First-principles data

Formula	Space group	Case	Theory	Remark	Result
K2AlF6	-	(10-10)-oriented slab, ≈10-Å-thick layer with the outermost K substituted by Cs, indices in the ordered crystal's lattice basis	DFT (r2SCAN)	-	WF 6.72 eV
ordered Pt2Ge0.2Si0.8	P-1, triclinic	point defect As_Si (site 2 of 2), 1/8 substitution	hybrid DFT (HSE06)	doubtful: it includes the strain energy of another functional's geometry	ΔE_sub 1.59 eV
3R-AgInO2	-	point defect Hg_In, 1/7 substitution	r2SCAN+D4	doubtful	M_tot per cell 1 μ_B
Cu2HgGeSSe3	Cm, monoclinic	-	HSE12s	-	computed E_gap 0.81 eV
(110)-oriented Sr3MgIn2 surface	P4/mmm, tetragonal	11.5 Å slab	N12	-	WF 2.58 eV
(0001)-oriented Ta5W2 surface	R-3m, rhombohedral	19.5 Å slab	BEEF-vdW	doubtful: it includes the strain energy of another functional's geometry	specific surface energy 3.33 J/m2
Sr2Pb2Sb2O	I4mm	-	hybrid DFT (HSE06)	-	computed E_gap 0.66 eV
(10-10)-oriented Sc4Rh2AuCu surface	R-3m, rhombohedral	6.6 Å slab	HISS	-	computed E_gap 0.00 eV
NiCu2Zn3	P-3m1, trigonal	-	DFT (PBEsol)	-	density of states N(E) averaged over approximately EF ± 0.4 eV 0.348 states/eV per atom
SnGe3Se3Te	R3m, rhombohedral	-	SCAN	-	harmonic mean of the directional hole effective masses 0.350 mₑ
Janus SnSSe	P3m1, trigonal	two-dimensional structure, 2-layer	DFT (LDA)	-	harmonic mean of the directional hole effective masses 0.651 mₑ
Ta2Nb4CN5	C2/m	neutral Nb vacancy (next to 6 N), 36-atom cell	HSE12s	-	density of states N(E) averaged over approximately EF ± 0.4 eV 0.222 states/eV per atom